Relaxed structures from a DFT study of the reaction Si2Cl6 → SiCl3* + SiCl3* (dissociative adsorption; SiCl3 = trichlorosilyl) on bare rutile TiO2(110)

They can include metastable forms and reference structures, such as a clean host or a free molecule. Learned potentials proposed many of the starting structures, and made any amorphous part.

A slab (Cl6H12O78Si2Ti36), relaxed in r2SCAN+rVV10 with the first 54 atoms held:
134
Lattice="10.9719 0 0 3.3121 10.4601 0 0 0 25" pbc="T T F"
H 0.693 0.504 6
H 3.074 2.247 6
H 5.455 3.991 6
H 7.835 5.734 6
H 10.216 7.477 6
H 12.597 9.221 6
H 6.201 1.511 6.433
O 2.484 1.582 6.391
O 4.865 3.325 6.391
H 8.581 3.255 6.433
H 10.962 4.998 6.433
O 7.245 5.068 6.391
H 2.371 6.741 6.433
O 9.626 6.812 6.391
H 4.751 8.485 6.433
O 12.007 8.555 6.391
H 7.132 10.228 6.433
O 3.415 10.299 6.391
O 6.676 0.872 7.001
O 9.057 2.615 7.001
O 11.438 4.358 7.001
O 2.846 6.102 7.001
O 5.227 7.845 7.001
O 7.608 9.588 7.001
Ti 0 0 8.27
Ti 5.486 0 8.27
O 9.032 0.152 8.27
O 4.321 1.591 8.27
Ti 2.381 1.743 8.27
Ti 7.867 1.743 8.27
O 11.413 1.895 8.27
O 6.701 3.335 8.27
Ti 4.761 3.487 8.27
Ti 10.247 3.487 8.27
O 2.821 3.639 8.27
O 9.082 5.078 8.27
Ti 1.656 5.23 8.27
Ti 7.142 5.23 8.27
O 5.202 5.382 8.27
O 11.463 6.821 8.27
Ti 4.037 6.973 8.27
Ti 9.523 6.973 8.27
O 7.583 7.125 8.27
O 2.871 8.565 8.27
Ti 6.417 8.717 8.27
Ti 11.903 8.717 8.27
O 9.963 8.869 8.27
O 5.252 10.308 8.27
O 6.676 0.872 9.538
O 9.057 2.615 9.538
O 11.438 4.358 9.538
O 2.846 6.102 9.538
O 5.227 7.845 9.538
O 7.608 9.588 9.538
O 2.397 1.734 10.294
O 4.793 3.491 10.296
O 7.173 5.231 10.312
O 9.524 6.956 10.311
O 11.912 8.702 10.296
O 3.331 10.452 10.299
Ti 3.618 2.625 11.418
O 8.636 0.697 11.544
Ti 1.212 0.847 11.479
O 4.755 1.037 11.536
O 11.021 2.442 11.549
O 2.423 4.182 11.538
Ti 6.031 4.393 11.526
O 4.797 5.93 11.544
O 11.878 6.245 11.546
Ti 10.694 7.798 11.452
O 3.283 8 11.548
O 9.574 9.426 11.55
Ti 13.111 9.56 11.461
Ti 6.692 0.862 11.586
O 7.126 2.765 11.552
Ti 11.445 4.345 11.582
O 9.51 4.506 11.565
Ti 8.32 6.078 11.594
O 7.193 7.688 11.561
O 5.671 9.752 11.55
Ti 9.072 2.598 11.7
Ti 2.863 6.082 11.671
Ti 5.242 7.829 11.657
Ti 7.626 9.581 11.668
O 2.415 1.742 12.815
O 4.776 3.469 12.84
O 7.142 5.229 12.844
O 11.916 8.703 12.813
O 3.322 10.455 12.835
O 9.556 6.96 12.869
O 6.697 0.893 13.525
O 11.442 4.343 13.517
O 2.85 6.08 13.524
O 5.227 7.835 13.501
O 7.628 9.62 13.517
O 9.057 2.603 13.554
Ti 2.397 1.735 14.6
Ti 4.771 3.468 14.628
Ti 11.914 8.696 14.597
Ti 10.969 0.013 14.666
Ti 9.533 6.965 14.735
Ti 10.353 3.569 14.848
O 7.628 7.12 14.846
O 9.041 0.112 14.876
Ti 7.773 1.658 14.875
O 11.463 1.887 14.856
O 2.872 3.597 14.948
O 9.057 5.05 14.908
Ti 7.118 5.231 14.914
O 5.202 5.32 14.949
O 11.478 6.855 14.918
O 2.848 8.597 14.902
O 10.005 8.83 14.919
O 5.243 10.352 14.892
O 4.306 1.617 14.959
O 6.699 3.347 15.004
Ti 1.711 5.248 15.005
Ti 4.038 6.989 14.976
Ti 6.41 8.718 14.953
Ti 8.767 10.421 15.006
O 6.696 0.853 16.046
O 11.442 4.347 16.032
O 5.221 7.868 16.023
O 2.863 6.115 16.076
O 7.6 9.563 16.063
O 9.191 2.446 16.252
Cl 10.939 0.149 17.332
Cl 9.441 6.767 17.388
Si 7.463 5.853 17.505
Si 9.669 1.808 17.658
Cl 6.458 7.246 18.629
Cl 8.188 0.991 18.751
Cl 10.816 3.035 18.766
Cl 7.646 4.282 18.828
